First-principles data

Crystal, Space group, System, Theory, Remark, Overall reaction energy per atom removed [eV]
CrF3(01-12) (5-fold-coordinated site), -, "reaction Cr* + 3 F* + 3 Hhfac(g) → Cr vacancy + Cr(hfac)3(g) + 3 HF(g) at a top Cr atom (originally bonded to 5 F), 1.27 nm² surface cell", r2SCAN+rVV10, this method missed its lab check on which materials etch; includes a rearrangement of the surface, 3.40
"fluorinated β-Ga2O3(010), with 11.6 F per nm²", -, "reaction Ga* + 3 F* + NH3(g) → Ga vacancy + GaF2(NH2)(g) + HF(g) at a top Ga atom (originally bonded to 3 F and 2 O), 1.37 nm² cell", ωB97M-V//r2SCAN+rVV10, "r2SCAN+rVV10 missed its lab check on which materials etch; the surface is metastable, as it has a lower form", 5.12
bulk crystalline FeCl2, C2/m, etch reaction FeCl2(s) + NH3(g) → FeCl2(NH3)(g), HSE06-D3(BJ)//r2SCAN+rVV10, only r2SCAN+rVV10 has a lab check's verdict, 1.04
CoF2 (110) surface, -, "reaction Co* + 2 F* + HCl(g) → Co vacancy + CoFCl(g) + HF(g) at a top Co atom (originally bonded to 5 F), 1.25 nm² surface cell", r2SCAN+rVV10, this method missed its lab check on which materials etch, 3.97
CdF2(111), -, "reaction Cd* + 2 F* + 2 Hacac(g) → Cd vacancy + Cd(acac)2(g) + 2 HF(g) at a top Cd atom (originally bonded to 7 F), 1.50 nm² cell", ωB97M-V//r2SCAN+rVV10, r2SCAN+rVV10 missed its lab check on which materials etch, 3.77
fluorinated (-111)-oriented slab of monoclinic HfO2 with 18.3 × 10¹⁴ fluorine atoms per cm², -, "reaction Hf* + 4 F* + 2 Hacac(g) → Hf vacancy + HfF2(acac)2(g) + 2 HF(g) at a top Hf atom (originally bonded to 6 F; already out on the surface, 6.3 Å from its lattice site), with surface reconstruction, 1.31 nm² surface cell", rev-vdW-DF2//r2SCAN+rVV10, "r2SCAN+rVV10 missed its lab check on which materials etch; the surface has many rebuilt forms, and lower ones may exist; the surface is metastable, as it has a lower form", 1.67
bulk crystalline ZrF4, C2/c, etch reaction ZrF4(s) + 4 CH3COOH(g) → Zr(CH3COO)4(g) + 4 HF(g), HSE06-D3(BJ)//r2SCAN+rVV10, only r2SCAN+rVV10 has a lab check's verdict, 2.79
bulk crystalline ScF3, Pm-3m, etch reaction ScF3(s) + 2 H2O(g) → ScF(OH)2(g) + 2 HF(g), r2SCAN+rVV10, -, 5.00
GaF3(01-12) (5-fold-coordinated site), -, "reaction Ga* + 3 F* + 2 PEt3(g) → Ga vacancy + GaF3(PEt3)2(g) at a top Ga atom (originally bonded to 5 F), 2.01 nm² surface cell", HSE06-D3(BJ)//r2SCAN+rVV10, not checked against measurements, 1.57
NiF2 (110) surface, -, "reaction Ni* + 2 F* + PMe3(g) → Ni vacancy + NiF2(PMe3)(g) at a top Ni atom (originally bonded to 5 F), 1.20 nm² surface cell", r2SCAN+rVV10, not checked against measurements; a structure isn't fully relaxed; another spin state is close in energy, 4.01
clean (100) surface of MgO, -, "reaction Mg* + 2 HCl(g) + DME(g) → Mg vacancy holding 2 H + MgCl2(DME)(g) (DME = 1,2-dimethoxyethane) at a top Mg atom (originally bonded to 5 O), 1.41 nm² surface cell", rev-vdW-DF2//r2SCAN+rVV10, not checked against measurements, -0.65
fluorinated bixbyite Y2O3(111) with 3.1 F/nm², -, "reaction Y* + 3 F* + 3 H2(g) → Y vacancy + YH3(g) + 3 HF(g) at a top Y atom (originally bonded to 3 O and 3 F), 1.94 nm² surface cell", r2SCAN+rVV10, this method missed its lab check on which materials etch, 16.21
HfF4 (-111) surface, -, "reaction Hf* + 4 F* + 2 H2(g) → Hf vacancy + HfH2F2(g) + 2 HF(g) at a top Hf atom (originally bonded to 6 F), 1.78 nm² surface cell", RPBE//r2SCAN+rVV10, r2SCAN+rVV10 missed its lab check on which materials etch, 5.33
α-PdCl2 (110) surface, -, "reaction Pd* + 2 Cl* + 2 C2H6(g) → Pd vacancy + Pd(C2H5)2(g) + 2 HCl(g) at a top Pd atom (originally bonded to 4 Cl), 1.55 nm² surface cell", RPBE//r2SCAN+rVV10, r2SCAN+rVV10 missed its lab check on which materials etch, 3.85
bulk crystalline ZnF2, P42/mnm, etch reaction ZnF2(s) + en(g) → ZnF2(en)(g) (en = ethylenediamine), rev-vdW-DF2//r2SCAN+rVV10, only r2SCAN+rVV10 has a lab check's verdict, 0.71
six-coordinate site of α-AlF3(01-12), -, "reaction Al* + 3 F* + 2 Hacac(g) → Al vacancy + AlF(acac)2(g) + 2 HF(g) at a top Al atom (originally bonded to 6 F), 1.92 nm² surface cell", RPBE//r2SCAN+rVV10, r2SCAN+rVV10 missed its lab check on which materials etch, 2.80